The reaction PhNMe2 → C8H10N* + H* (by C-H scission, with the H going to the surface's N; PhNMe2 = N,N-dimethylaniline) on clean TiN(100) surface (lateral cell area: 1.16 nm²) was studied in r2SCAN+rVV10, where its q_B(reacting Ti, TS) from Bader charge analysis equals 1.85 e, its q_B(reacting N, TS) from Bader charge analysis equals -1.74 e, its q_B(reacting C, TS) from Bader charge analysis equals 0.03 e and its q_B(reacting H, TS) from Bader charge analysis equals 0.32 e.